crystal & symmetry & case & functional & remark & result \\
\hline
luzonite Ga₃AlAs₄ & - & Ruᵢ center, alloy with ordered site occupancies & HSE06 & - & Ru–Al nearest-neighbour bond length for charge +2 2.56 Å; Ru–Al nearest-neighbour bond length for charge +1 2.53 Å \\
HfO₂(1̄11) (monoclinic, hydroxylated, terminal OH 2.3/nm², bridging OH 2.3/nm²) & - & band of the O-H stretch of OH bonded to Hf (one mode per cell) at the reacting site before the step O-H* + Si2Cl6 → O-Si(SiCl3)Cl2* + HCl (SiCl3 = trichlorosilyl), A_cell = 1.3 nm² & PBEsol & not checked against measurements; rough, from few k-points & in-plane infrared intensity I_x + I_y per cell 9.9 km/mol \\
PZT 50/50 (Pb₂ZrTiO₆) & R3m & Ir(Ti) center, atoms exchanged with reservoirs of the pure elements & rev-vdW-DF2 with HSE06 band edges & not checked against measurements & midgap formation energy 7.58 eV; favoured charge state with the Fermi energy at the middle of the band gap -1 e \\
zincblende zinc telluride & - & Ga(Zn) center, defect charge +1, conc. 1E20 cm-3, temp. 300 K, relaxation-time approx., w/o free-carrier scattering & PBEsol (partly with r2SCAN force constants) + T-matrix and Boltzmann transport & the same calculation in r2SCAN missed its lab check on dopants that give free carriers; the defect's scattering is probably a little low & 50% accumulation frequency of the lattice thermal conductivity 0.90 THz; MFP at the 50% point of the phonon thermal conductivity accumulation function 560 nm \\
α-cristobalite SiO2(101) with 4.9 NH2 per nm² & - & band of the rock of CH3 bonded to C (mixed with the C-C stretch of CH3 bonded to C; the 2nd highest in wavenumber of 3 such; 3 modes per cell) at the reacting site after the step N-H* + Hf(NEtMe)4 → N-Hf(NEtMe)3* + HNEtMe, 1.6 nm² cell & rev-vdW-DF2 & not checked against measurements; one of several forms of this termination; the product may have lower forms & infrared band strength per cell for out-of-plane polarisation 11 km/mol \\
surface reaction Al(C₂H₅)Cl* → Al(C₂H₅)* + Cl* over θ-CuAl₂(101) (Al/Cu termination) & - & - & rev-vdW-DF2 & this method missed its lab check; the surface itself rearranges & forward activation barrier from the adsorbed reactant 0.25 eV \\
a-In-Ga-O (cation ratio In:Ga = 1:5) & - & In atom (bonded to 6 O; 3.99 Å from the defect) at an O vacancy (charge +2; the missing O was bonded to 3 Ga; nearest metals Ga at 1.7 Å, Ga at 2.1 Å, Ga at 2.2 Å, Ga at 2.5 Å and Ga at 3.3 Å) & LAK on r2SCAN geometries & such values missed their lab check, which had only other elements; a learned potential made the glass & ¹¹⁵In quadrupolar coupling constant C_Q -235 MHz \\
niobium disilicide (NbSi₂) & P6₂22 & vacancy-mediated migration of platinum, Si-site substitutional–vacancy pair, vacancy also on the Si site & r2SCAN & not checked against measurements; activation energies built on it missed their lab check & energy barrier for migration parallel to [001] 1.09 eV; E_m (3D), upper bound 1.17 eV; highest saddle-point energy for solute jumps, relative to the most stable solute–vacancy pair 0.84 eV \\
La₂O₃ (amorphous) & - & reaction La-O + CH3OH → La-OCH3 + H-O of one molecule with one La-O bond, one 2.36 Å bond, chosen for its low-lying saddle point, between the attacked La (bonded to 6 O) and the leaving O (bonded to 4 La, at 98°, 102° and 103° to the bond) & rev-vdW-DF2 on r2SCAN+rVV10 geometries & the same calculation in r2SCAN+rVV10 missed its lab check on reaction energies; a learned potential made the glass; other bonds change too; the search is unsure in glasses with a metal; the molecule falls apart with no barrier; the attacked bond doesn't fully break & energy of reaction from the separated gas molecule and glass, negative when energetically favored -0.73 eV \\
O vacancy with added H and F near the interface of amorphous Al2O3 on β-Ga2O3(-201) & - & at a depth of 1.1 Å inside the β-Ga₂O₃, measured from interface 1 & HISS & one site in one model; its depth differs with its charge; not checked against measurements & binding energy (positive if bound) relative to free H and F atoms, charge +2 before and after 8.68 eV; binding energy (positive if bound) relative to a free H atom and a free F atom (Fermi level at the VBM of β-Ga2O3) 8.68 eV; binding energy (positive if bound) relative to a free H atom and a free F atom (Fermi level at mid-gap of β-Ga2O3) 8.68 eV; binding energy (positive if bound) relative to a free H atom and a free F atom (Fermi level at the CBM of β-Ga2O3) 4.22 eV \\
rutile TiO₂ codoped with 3 Sb_Ti and 1 Li_Ti per 16 f.u. & - & most stable configuration found, fully relaxed cell, C2 symmetry & PBEsol & not checked against measurements; the rutile cell can't hold a distortion that may lower it; its symmetry isn't settled; a negative frequency is imaginary & softest optical mode frequency at Γ (48 atoms per cell, LO-TO splitting not included) -15 1/cm; maximum zone-center optical frequency ω_max for the 48-atom cell excluding LO-TO splitting 826 1/cm \\
aqueous cleavage of the Sn-O bond of Sn(OH)3-OZn(OH)(H2O)2 (a cluster model of an oxide of In, Ga, Zn or Sn, such as IGZO or ITO) by oxalic acid & - & extra explicit H2O: 3, etchant: 1 mol/L, path: alternative to lowest found, mechanism: metal binds incoming group first & LC-ωPBE-D3(BJ)/SMD//B3LYP-D4 & this method missed its lab check; the metal has fewer neighbors than in many solids, so may react far more easily than its film; the metal may hold too few waters; ωB97M-V's barriers on metals are below measured ones; forms with a further bridge, which can be much lower, were left out & largest free energy barrier at 25 °C measured from the reactants or any preceding minimum 47.4 kJ/mol \\
(11̄02)-oriented α-Al₂O₃ with a hydroxylated surface (4.1 terminal and 4.1 bridging OH sites/nm²) & - & band of the Al-O stretch of OH bonded to Al (5 modes per cell), A_cell = 1.2 nm² & rev-vdW-DF2 & not checked against measurements & infrared band strength per cell for out-of-plane polarisation 160 km/mol \\
Ge₄Se₃S & P1̄ & Mnᵢ center, alloy with ordered site occupancies & HSE06 & a lower state may be missing; less sure for a partly filled d or f shell; a charge may not be stable; this method missed its lab check & double donor level (+2/+1) above E_v 0.89 eV; double donor level (+2/+1) below E_c 0.58 eV; donor level (+1/0) above E_v 1.13 eV; donor level (+1/0) below E_c 0.34 eV \\
zircon-type ZrSiO₄ & - & V(O)-La(Zr) complex, charge -2, spin 1/2, about Cs symmetry, nucleus: Zr with 7 O at 2.13 to 2.32 Å, with the most spin & r2SCAN on HSE06 geometries & hardly checked against measurements for such a metal; much of the isotropic part may be the PAW potential's error; the isotropic part is numerically unsure by about 3 MHz; the orbital term is left out, and may be large; the isotropic part lacks core polarization; in a test radical the isotropic part was over 25% off the all-electron value & a_iso(⁹¹Zr) -10.5 MHz \\
zincblende gallium phosphide & F4̄3m & Ni(Ga) center, total spin moment of 2 μB in the -1 charge state and 1 μB in the -2 charge state & HSE06 & - & configuration-coordinate difference ΔQ between the q = -1 and q = -2 equilibrium geometries 1.91 amu^½ Å; largest single-atom relaxation between charge states -1 and -2 0.12 Å \\
Ga₃AlP₄ & P4̄3m & Zr(Ga) center, alloy with ordered site occupancies & DD-RSH-CAM & this method missed its lab check on levels & E_ZPL (hole capture, initial charge 0) 1.51 eV; relaxation energy E_rel (hole capture, initial charge 0) 0.11 eV; emission maximum assuming radiative hole capture by a center of charge 0 1.40 eV; photoluminescence linewidth at 300 K for recombination of a valence-band hole with the defect in charge state 0 0.18 eV \\
monoclinic zirconia & P2₁/c & C(O) center, O site with 3 Zr ligands, mean bond length 2.09 Å, net spin moment 0 μB when the charge is +4 and 1 μB when it is +3 & HSE06 & it has rearranged away from the named sites; such values missed their lab check & emission FWHM at 0 K for electron capture in charge state +4 0.56 eV \\
the reaction Mo((CH3)3CN)2(N(CH3)2)2* → Mo((CH3)3CN)2(N(CH3)2)* + N(CH3)2* on Si-terminated tetragonal MoSi2(112) precovered with 2.4 N(CH3)2 per nm² & - & 1.65 nm² cell & rev-vdW-DF2 & this method missed its lab check on clean surfaces' barriers; the surface itself rearranges; the layer rearranges into a higher form than its reference, and a lower one may exist & forward activation barrier from the adsorbed reactant 0.91 eV; E_TS relative to the gas-phase reactant -1.27 eV \\
zincblende SiGe & - & Hg(Si) center, an ordered alloy, charge -1, spin 1/2, about Cs symmetry, nucleus: Hg with 4 Ge at 2.50 to 2.63 Å, part of the defect, 2.63 Å from the atom with the most spin & PBEsol on HSE06 geometries & sensitive to the k-mesh & Voronoi spin population of the atom 0.092 electrons \\
O_i near the a-HfO₂/a-InGaZn₄O₇ interface & - & host a-HfO₂, depth from interface 2: 0.1 Å, bonded neighbors: 1 O at q = +2, 2 Hf and 1 In at q = -2 & HSE06 & one site in one model; this method missed its lab check & isotropic part of the 17O hyperfine tensor at the atom with the largest spin, charge state +1 -48.1 MHz \\
N dangling bond back-bonded to two Si with H added, near the interface of Si₃N₄ with the polar faces of Al₀.₂₅Ga₀.₇₅N & - & interface 2, Al₀.₂₅Ga₀.₇₅N (0001̄) (N face)/amorphous Si₃N₄, d = 2.6 Å into the Si₃N₄ & HSE06 & one site in one model; a lower structure may be missing; not checked against measurements & ΔE_rxn for passivation at E_F = (E_C + E_V)/2 of Al₀.₂₅Ga₀.₇₅N (molecular H₂ reservoir, negative = exothermic) -1.64 eV \\
reaction MoHCp(CO)3* → MoH(cyclo[CCHCHCHCH])(CO)3* + H* on Mo(110) & - & - & harmonic transition-state theory on RPBE//rev-vdW-DF2 & an adsorbate's ring lies on the surface, and has nearly left its metal; a much lower path may exist; it probably has a faster way to split & log10 of the reverse rate coefficient in s⁻¹ per surface site at 300 °C, for unit coverages of the reacting species -3.4 \\
cobalt (Co) & Fm3̄m & vacancy-trapped bromine, ferromagnetic phase, vacancy content at equilibrium, exposed to 1 bar of HBr and 1 bar of H₂, barring compound precipitation & RPBE & not checked against measurements & common logarithm of the equilibrium Br-to-host atom ratio in solid solution at 100 °C -53.2; common logarithm of the equilibrium Br-to-host atom ratio in solid solution at 400 °C -31.4; common logarithm of the equilibrium Br-to-host atom ratio in solid solution at 800 °C -21.2 \\
splitting of adsorbed CN into C and N adatoms on Al/Ru-terminated RuAl(110) & - & - & rev-vdW-DF2 & this method missed its lab check; the surface itself rearranges & forward activation barrier from the adsorbed reactant 1.41 eV \\
interstitial F in amorphous InGaZnO4 of low density (5.24 g/cm³) & - & at a site where it rests at charge -1 as a fluoride ion, with F bonded to Zn at 2.05 Å, In at 2.19 Å, Fermi level at the conduction band minimum, against ½F2 & DD-PBE0 & a learned potential made the glass; not checked against measurements; one site in one model & charged-state formation energy (q = -1) -3.73 eV \\
heavily doped GaAs (F-43m) with 3.12% substitution of As by Sn ([Sn] = 6.9×10²⁰ cm⁻³) & - & neutral dopants in a periodic supercell, undoped r2SCAN lattice parameters, without SOC & HSE06 on r2SCAN geometries & not checked against measurements & Fermi level position below the VBM in a rigid-band model of the undoped host with the same number of holes 0.228 eV; density of states at the Fermi energy for a rigid-band model of the pristine host with equal hole density 4.7e+21 per eV per cm³ \\
a-In-Zn-O (cation ratio In:Zn = 1:1) & - & In atom (bonded to 5 O; 3.83 Å from the defect) at an O vacancy holding one H (charge +1; as H on metal; the missing O was bonded to 1 In and 2 Zn; nearest metals Zn at 1.8 Å, Zn at 1.9 Å, In at 2.4 Å, In at 3.4 Å and Zn at 3.5 Å) & LAK on r2SCAN geometries & such values missed their lab check, which had only other elements; a learned potential made the glass & ¹¹⁵In quadrupolar coupling constant C_Q 174 MHz \\
magnesium fluoride (MgF₂) & P4₂/mnm & rutile-type, pulled along [110] with all other stress components at zero & r2SCAN & past the first instability in r2SCAN & transverse strain along [001] at 10% tensile strain -2.1 %; transverse strain along [001] at 12.5% tensile strain -2.4 %; transverse strain along [001] at 15% tensile strain -2.6 %; transverse strain along [001] at 17.5% tensile strain -2.7 % \\
hafnium carbide (HfC) & Fm3̄m & Ni(C) center, element-rich limits at μ_i = μ_i(pure element) or where a vacancy formation energy reaches zero, other compounds neglected & RPBE on r2SCAN geometries & not checked against measurements & solution energy of Ni under Hf-rich conditions, relative to bulk Ni 2.16 eV; solution energy of Ni under C-rich conditions, relative to bulk Ni 3.28 eV \\
copper (Cu) & Fm3̄m & palladium impurity atom on the (111) facet, unreconstructed stepped (332) surface, 11.7 Å wide terraces, close-packed B steps with triangular microfacets, one first-layer Cu at the terrace center replaced by Pd every 7.6 Å parallel to the step & PBEsol & - & height relative to the unrelaxed terrace 0.04 Å; shortest palladium-copper distance 2.55 Å \\
wurtzite gallium nitride & P6₃mc & Gaᵢ-In(Ga) complex, most favourable atomic arrangement for each defect charge & r2SCAN & not checked against measurements & defect relaxation volume in charge state +1 at E_F = E_VBM 27.2 Å^3; relaxation volume in charge state +1 with the Fermi level at the conduction band minimum 32.9 Å^3; change in formation energy per unit tensile biaxial strain in the (001) plane for charge state +1 with the Fermi level at the valence band maximum -327 meV/%; rate of change of the formation energy with uniaxial-stress tensile strain along [100], q = +1, Fermi energy at the valence band edge, lowest value over orientations -158 meV/%; maximum strain derivative of the defect formation energy over orientations, uniaxial tension along [100], charge state +1, Fermi level at the VBM -79 meV/% \\